Computed values

We ran PBEsol on Pb_{Pt} in L12 Fe3Pt (doped with 25% lead) and found that its N(E) within ~0.4 eV of EF is 1.138 states/eV per atom, its spin polarization P close to the Fermi level is -34.11 %, its net spin magnetic moment per cell is 30.67 Bohr magnetons and its largest atomic spin magnetic moment is 2.474 Bohr magnetons.

We ran PBEsol on TiPt3Si4 (Pm) and found that its N(E) within ~0.4 eV of EF is 0.497 states/eV per atom.

We ran PBE on Ta4SiC3 (Pm-3m) and found that its N(E) within ~0.4 eV of EF is 0.390 states/eV per atom, its modulus of rigidity (Hill average) is 157.1 GPa, its VRH Young's modulus is 391.6 GPa, its maximum phonon frequency at Γ (simulation cell) is 561.4 1/cm, its polycrystalline Poisson's ratio ν (Hill average) is 0.247 and its polycrystalline longitudinal sound velocity is 6.012 km/s.

We ran r²SCAN on Na_{Hf} in HfTi2C3 (P-3m1, no. 164) (1 in every 4 substituted) and found that its N(E) within ~0.4 eV of EF is 0.260 states/eV per atom.

When Sb_{Si} (site 1 of 5) in SnSi5Ge5C (Pm, no. 6) (1 in every 10 substituted) is calculated with PBE, the N(E) within ~0.4 eV of EF is 0.129 states/eV per atom.

We ran GFN1-xTB (tight binding) on a neutral Si-on-Ge antisite (site 2 of 4) in SnSi4CGe4 (Cm) (30-atom cell) and found that its N(E) within ~0.4 eV of EF is 0.100 states/eV per atom.

We ran LDA on Cd substituting for In in In (I4/mmm) (1 in 27) and found that its N(E) within ~0.4 eV of EF is 0.418 states/eV per atom.

We ran r²SCAN on W_{Mo} in ordered Hf0.5Zr0.5Mo2 (F-43m, no. 216) (doped with 6.25% tungsten) and found that its N(E) within ~0.4 eV of EF is 0.532 states/eV per atom.

When ordered W0.5Mo0.5 (Pmm2, no. 25) is calculated with PBEsol, the N(E) within ~0.4 eV of EF is 0.557 states/eV per atom.

When V_{Mn}^{0} in β-manganese(IV) oxide (P42/mnm, no. 136) (cell size N_atoms = 24) is calculated with PBEsol, the N(E) within ~0.4 eV of EF is 0.477 states/eV per atom, the spin polarization P close to the Fermi level is -15.36 %, the net spin magnetic moment per cell is 3.485 Bohr magnetons and the largest atomic spin magnetic moment is 1.902 Bohr magnetons.

When Ti_{Mo} (6-fold site) in Nb3Mo3Al2C4 (P-3m1, no. 164) (doped with 11.1% titanium) is calculated with PBE, the N(E) within ~0.4 eV of EF is 0.426 states/eV per atom.

When Al_{Sn} in Au5Sn (R32, no. 155) (1 in every 4 substituted) is calculated with PBE (remark: doubtful), the N(E) within ~0.4 eV of EF is 0.281 states/eV per atom.

When Pd_{Li} in L12 Au3Li (doped with 12.5% palladium) is calculated with LDA (remark: doubtful), the N(E) within ~0.4 eV of EF is 0.282 states/eV per atom.

When NbSSe (P-6m2, no. 187) is calculated with LDA (remark: doubtful), the N(E) within ~0.4 eV of EF is 0.706 states/eV per atom.

We ran PBE on Ba2TiTaO6 (P4/mmm, no. 123) and found that its N(E) within ~0.4 eV of EF is 0.234 states/eV per atom.

We ran r²SCAN on a neutral Zr vacancy (site 1 of 2) in HfZr3N4 (Imm2) (32-atom cell) and found that its N(E) within ~0.4 eV of EF is 0.264 states/eV per atom.

When CdGeAs2 (Amm2) is calculated with PBE, the N(E) within ~0.4 eV of EF is 0.283 states/eV per atom.

We ran rVV10 on SiGe7 (R3) and found that its N(E) within ~0.4 eV of EF is 0.203 states/eV per atom.

We ran optB88-vdW on NbMoSSe3 (P3m1, no. 156) and found that its N(E) within ~0.4 eV of EF is 0.419 states/eV per atom.

We ran revPBE on P_{Si} (site 3 of 3) in Si3C (Imm2, no. 44) (1 in every 24 substituted) and found that its N(E) within ~0.4 eV of EF is 0.153 states/eV per atom.

When Hf substituting for Ti in Ti3Pt (Pm-3n) (1 in 24) is calculated with PBE, the N(E) within ~0.4 eV of EF is 1.130 states/eV per atom.

We ran LDA on Al substituting for Si (next to 4 Ge) in Sn2Si4C3Ge3 (Pmm2) (1 in 8) and found that its N(E) within ~0.4 eV of EF is 0.117 states/eV per atom.

When Rh2CdPbGe2 (Cm, no. 8) is calculated with LDA, the N(E) within ~0.4 eV of EF is 0.481 states/eV per atom.

We ran SCAN on B_{N} (next to 3 Hf and 3 Zr) in HfZrTiN3 (P3m1, no. 156) (1 in every 12 substituted) and found that its N(E) within ~0.4 eV of EF is 0.336 states/eV per atom.